First-principles data

crystal; symmetry; case; theory; remark; result
BN; F-43m; point defect Ni(B), net spin 3 μB at charge 0 and 2 μB at charge -1; r2SCAN; "from an extrapolated curve; such barriers missed their lab check, and real ones can be far lower"; classical thermal barrier for electron capture from the 1D configuration-coordinate model, starting charge state 0 2.41 eV
GaN; -; Cd(Ga)-Cd(Ga), net spin 1 μB at charge -1 and 0 μB at charge -2; HSE06; "the pair isn't bound at some charges; such barriers missed their lab check, and real ones can be far lower"; "classical thermal barrier for electron capture from the 1D configuration-coordinate model, starting charge state -1 1.01 eV; Eb (Marcus), electron capture, q = -1 1.42 eV; Marcus activation energy for hole capture by the defect in charge state -2 0.55 eV"